DFT results

Task: estimate the PBEsol+SOC result for Co3Cu [P4/mmm].
Answer: N(E) within ~0.2 eV of EF 1.127 states/eV per atom, largest atomic spin magnetic moment 1.603 μB and maximum on-site orbital magnetic moment (absolute value) 0.083 μB

Task: estimate the DFT-HSE06 result for the (100) In4GeS3 surface [I4/mmm, #139] (8.4 Å thick).
Answer: N(E) within ~0.2 eV of EF 0.214 states/eV per atom

Task: estimate the vdW-DF-C09 result for a (10-10) surface slab of CaMgAu2 (around 9 Å in thickness, indices relative to the ordered structure's axes).
Answer: N(E) within ~0.2 eV of EF 0.392 states/eV per atom

Task: estimate the rMS-RPBEl result for the (10-10) YZrP2 surface [R-3m, #166] (8.8 Å thick).
Answer: N(E) within ~0.2 eV of EF 0.458 states/eV per atom

Q: What does rMS-RPBEl give for the (10-10) Pt8Ag surface [P-31m, #162] (8.3 Å thick)?
A: The N(E) within ~0.2 eV of EF is 1.706 states/eV per atom.

Q: What does DFT-r2SCAN give for magnesium germanide [P-62m, #189]?
A: The N(E) within ~0.2 eV of EF is 0.177 states/eV per atom.

Task: estimate the DFT-PBEsol result for a (11-20) surface slab of LaYCu2Si2 (~8 Å thick, indexed on the ordered crystal's axes, outermost Cu replaced by Ni).
Answer: N(E) within ~0.2 eV of EF 0.644 states/eV per atom

Task: estimate the WC result for the (001) Fe2Al3 surface [I4/mmm, #139] (21.4 Å thick).
Answer: N(E) within ~0.2 eV of EF 0.858 states/eV per atom, largest atomic spin magnetic moment 0.000 μB and electron spin polarization in an energy window around EF -8.66 %

Task: estimate the DFT (LDA) result for the (11-20) surface of BaIrIn2 [R3m] (7.0 Å film).
Answer: N(E) within ~0.2 eV of EF 0.420 states/eV per atom

Task: estimate the optPBE-vdW result for the (11-20) surface of Au3AgZn4 [R-3m] (11.0 Å film) (remark: doubtful).
Answer: N(E) within ~0.2 eV of EF 0.332 states/eV per atom

Task: estimate the LDA (VWN) result for the (100) RuNiCuAl2 surface [I4mm, #107] (4.4 Å thick).
Answer: N(E) within ~0.2 eV of EF 0.825 states/eV per atom

Q: What does AM05 give for the (100) Ni5In surface [Cmmm, #65] (3.6 Å thick)?
A: The N(E) within ~0.2 eV of EF is 1.624 states/eV per atom, the electron spin polarization in an energy window around EF is -64.35 % and the largest atomic spin magnetic moment is 0.531 μB.

Q: What does r²SCAN+SOC give for the (10-10) HfTiGe surface [P-62m, #189] (18.2 Å thick)?
A: The N(E) within ~0.2 eV of EF is 0.731 states/eV per atom.

Q: What does DFT-r2SCAN give for RuCoGaGe [F-43m, #216]?
A: The N(E) within ~0.2 eV of EF is 0.415 states/eV per atom and the average band velocity magnitude at EF is 2.687 10⁵ m/s.

Task: estimate the DFT-HSE06 result for the (110) La2Sb surface [Pnma, #62] (8.1 Å thick).
Answer: N(E) within ~0.2 eV of EF 0.647 states/eV per atom

Task: estimate the HSE03 result for the (100) CoNi3Cu2 surface [Pmn21, #31] (6.2 Å thick).
Answer: N(E) within ~0.2 eV of EF 0.264 states/eV per atom, electron spin polarization in an energy window around EF -4.49 % and largest atomic spin magnetic moment 2.094 μB

Task: estimate the DFT-r2SCAN result for a (10-11) surface slab of Fe3AlGe (~8 Å thick, indexed on the ordered crystal's axes, outermost Al replaced by In).
Answer: N(E) within ~0.2 eV of EF 0.577 states/eV per atom, electron spin polarization in an energy window around EF -25.18 % and largest atomic spin magnetic moment 2.724 μB

Q: What does DFT-PBEsol give for the (100) LaRhNiP2 surface [P4/nmm, #129] (6.1 Å thick)?
A: The N(E) within ~0.2 eV of EF is 0.603 states/eV per atom.

Q: What does r²SCAN+rVV10+SOC give for AgCu2Al2 [P4/mbm, #127]?
A: The N(E) within ~0.2 eV of EF is 0.242 states/eV per atom.

Q: What does DFT-r2SCAN give for the (101) MgZr surface [P4/nmm, #129] (8.7 Å thick)?
A: The N(E) within ~0.2 eV of EF is 0.957 states/eV per atom.

Q: What does vdW-DF2 give for the (110) Mg3Au4Zn surface [P4/mmm, #123] (11.5 Å thick) (remark: doubtful)?
A: The N(E) within ~0.2 eV of EF is 0.359 states/eV per atom.

Q: What does DFT-r2SCAN give for the (110) Hf2ZrCoCu2Al3 surface [Amm2, #38] (7.5 Å thick)?
A: The N(E) within ~0.2 eV of EF is 0.834 states/eV per atom.

Q: What does DFT-PBEsol give for a (100) surface slab of Mg2LaZn2 (around 9 Å in thickness, indices relative to the ordered structure's axes)?
A: The N(E) within ~0.2 eV of EF is 0.829 states/eV per atom.

Task: estimate the DFT-r2SCAN result for La4AuAg2Ga [R-3m].
Answer: N(E) within ~0.2 eV of EF 0.814 states/eV per atom